{"formula": "GaAl5As4Sb2", "sg": "P3m1", "xc": "LDA", "calculated gap between filled and empty levels [eV]": 0.000}
{"formula": "GST124 (GeSb2Te4)", "sg": "R3m, no. 160", "xc": "HSE06", "calculated band gap [eV]": 0.43}
{"formula": "Ge2TeSe2S4", "sg": "C2/m, no. 12", "xc": "rev-vdW-DF2", "density of states within about 0.4 eV of the Fermi level [states/eV per atom]": 0.171, "energy of mixing from Ge2TeSe6 and Ge2TeS6 in the C2/m structure [meV/atom]": 17.83}
{"formula": "Ta8W(100)", "sg": "I4/mmm, no. 139", "case": "19.6 Å thick", "xc": "r²SCAN", "density of states within about 0.2 eV of the Fermi level [states/eV per atom]": 0.910}
{"formula": "HfWSi", "case": "(100) film, approx. thickness 10 Å, Zr instead of the outermost Hf", "xc": "PBEsol", "mean distance to the nearest neighbour [Å]": 2.553, "height between the outermost atoms [Å]": 9.375, "distance from a replaced site to the nearest atom of the rest of the film [Å]": 2.645}
{"formula": "Pb3CdSn3Te7", "sg": "P1, no. 1", "case": "Vac_Te^{0} center (site 7 of 7), supercell size: 28 atoms, reference: pure elements", "xc": "r2SCAN-L", "remark": "doubtful: it includes the strain energy of another functional's geometry", "defect formation energy [eV]": 2.08}
{"formula": "Hf2PdCu2(100)", "sg": "P4/mbm, no. 127", "case": "10.2 Å thick", "xc": "HSE06", "work function [eV]": 3.59}
{"formula": "PdAuNiSn2", "sg": "P3m1, no. 156", "case": "Pb_Sn center (next to 3 Ni and 3 Pd), on 1 of 12 sublattice sites", "xc": "rMS-RPBEl", "density of states within about 0.4 eV of the Fermi level [states/eV per atom]": 0.376}
{"formula": "Cu2Al", "sg": "Cmcm, no. 63", "xc": "PBEsol", "energy of formation [eV per atom]": -0.22, "experiment": "Cu2Al (phase not stated): formation enthalpy -16.5 kcal/mol (298 K)"}
{"formula": "RuIrO4(110)", "sg": "I41md, no. 109", "case": "8.9 Å thick", "xc": "HSE06", "density of states within about 0.2 eV of the Fermi level [states/eV per atom]": 0.440}
{"formula": "CdVO3(100)", "sg": "Pnma, no. 62", "case": "14.3 Å thick", "xc": "PET-OMat-S (machine-learned potential)", "surface energy [J/m²]": 0.60}
{"formula": "Pd5SnTe2", "sg": "I4/mmm", "case": "sheet, 2 layers", "xc": "rVV10", "cleavage energy [J/m²]": 0.66}